First-principles data

Within HSE06, a lanthanum-on-zirconium substitution next to an oxygen vacancy (LaZr–VO) in monoclinic ZrO2 (charge +2, spin 1/2, on the O site with 3 Zr at a mean 2.09 Å, about C1 symmetry, nucleus: Zr with 7 O at 2.04 to 2.25 Å, 2.21 Å from the atom with the most spin) (remark: the isotropic part lacks core polarization) is found to have an axial hyperfine parameter b of ⁹¹Zr (defined by A∥ = a + 2b) of 0.56 MHz.

W on Hf's site next to a vacancy of Hf in HfZrO4 in Pc (polar orthorhombic phase, Hf and Zr in alternate (001) planes, charge -3, spin 1/2, about C1 symmetry, nucleus: Zr with 7 O at 2.04 to 2.27 Å, 3.49 Å from the atom with the most spin) was studied in PBEsol on HSE06 geometries (remark: hardly checked against measurements for such a metal; the isotropic part lacks core polarization), where its axial hyperfine parameter b of ⁹¹Zr (defined by A∥ = a + 2b) equals 0.30 MHz.